Calculations on interstitial O (3.2 Å into the electrode from the electrode's outer plane; nearest its centre are O at 0.0 Å, Ti at 1.9 Å and Ti at 1.9 Å) in a stack of amorphous HfO₂ capacitor with TiN(001) electrodes with PBEsol on r²SCAN geometries (remark: atoms' shifts narrowly missed their lab check; one small model of the interface; the stack has a lower, rebuilt form) yield an initial-state ΔBE(Ti 2p) due to the defect (avg. of 2 atoms, lower ΔBE of 2 site types 1.9 Å from defect center) of 0.17 eV, a change in Ti 2p binding energy on introducing the defect (initial-state model, 2-atom average for the higher-valued of 2 kinds of site 1.9 Å from the defect centre) of 0.21 eV, an initial-state N 1s XPS shift produced by the defect at a single atomic site 2.1 Å from its center of -0.47 eV, an initial-state ΔBE(N 1s) due to the defect (avg. of 3 atoms, 2.2 Å from defect center) of -0.42 eV and an initial-state ΔBE(N 1s) due to the defect (avg. of 8 atoms, 3.5 Å from defect center) of 0.06 eV.
With ωB97M-V//ωB97X-D3(BJ), we obtain for the gas-phase insertion BBr3 + SiCl2 → BBr2SiBrCl2 an Eckart-barrier tunneling enhancement factor at the highest saddle point at 100 °C of 1, an Eckart-barrier tunneling enhancement factor at the highest saddle point at 200 °C of 1, an Eckart-barrier tunneling enhancement factor at the highest saddle point at 300 °C of 1 and an Eckart-barrier tunneling enhancement factor at the highest saddle point at 400 °C of 1.
Calculations on a Zn atom (bonded to 4 O; 3.51 Å from the defect) at interstitial H (charge -1; as H on metal; nearest metals Zn at 1.8 Å, In at 1.9 Å, Zn at 2.5 Å, In at 3.4 Å and Zn at 3.5 Å) in a-InGaZnO₄ cooled at a rate of 3 × 10¹² K/s with r²SCAN (remark: not checked against measurements; a learned potential made the glass; usually not the lowest form at this charge; includes a lasting rearrangement of the glass; without the cell's charged background, about 0.2 eV higher per unit of positive charge; with the core hole its sign may differ) yield a ΔEB(Zn 1s, initial state) with respect to the pristine-film Zn average of -0.04 eV and an initial-state Zn 1s core-level binding energy shift relative to the same atom in the defect-free structure of 0.10 eV.
Calculations on the gas-phase ion-pair formation e⁻ + ClF4 → ClF3⁺ + F⁻ + e⁻ with r²SCAN-D4//ωB97X-D3(BJ) (remark: not checked against measurements) yield a 0 K thermochemical limit for the reaction of 9.95 eV.
Calculations on a Cu_Si center in sinoite (Si₂N₂O) (charge -1, spin 1, about C1 symmetry, nucleus: N with 2 Si at 1.67 Å and 1 Cu at 1.87 Å, 1.87 Å from the atom with the most spin) with HSE06 yield a ¹⁴N A-tensor eigenvalue of smallest magnitude of 3.69 MHz, an intermediate-magnitude principal value of the ¹⁴N hyperfine tensor of 3.89 MHz, a largest-magnitude principal value of the ¹⁴N hyperfine tensor of 17.8 MHz and a core polarisation term of the ¹⁴N isotropic HFCC of -4.58 MHz.
Calculations on the (32-52) twin boundary in hcp Hf with r²SCAN (remark: a lower structure may exist; may depend on the cell's size) yield a shortest Hf–Hf interatomic distance of 2.81 Å.
With harmonic transition-state theory on RPBE//rev-vdW-DF2, we obtain for the reaction CH3CH2CH2* → CH3CHCH2* + H* on Mo/N-terminated β-Mo2N(001) a base-10 logarithm of the forward reaction rate constant in s⁻¹ at 200 °C of 7.5, a base-10 logarithm of the forward reaction rate constant in s⁻¹ at 300 °C of 8.4, a base-10 logarithm of the forward reaction rate constant in s⁻¹ at 400 °C of 9.1 and a log10 of the reverse rate constant in s⁻¹ at 300 °C, per site at unit coverages of 9.1.
With PBE0-D3(BJ)/SMD//B3LYP-D4, we obtain for the aqueous-phase F⁻ attack that cleaves the Si–N bond of the SiN_x model cluster Si(NH₂)₂F-NHSiH₃ (microsolvated by 6 extra waters, 1 mol/L etchant, associative route) (remark: this method missed its lab check; probably overstates the barrier, as another protonated group would leave first; ωB97M-V's Si-N barriers are far below those from measured etch rates) an activation free energy at 25 °C (largest rise from the reactants or any earlier minimum) of 62.4 kJ/mol and a common logarithm of the transition-state theory (TST) rate per bond per second in 1 molar etchant at 25 °C of 1.9.